Simulation summary

[r2SCAN] Nb3AuC2 [P63/mmc]: computed band gap with spin-orbit coupling = 0.00 eV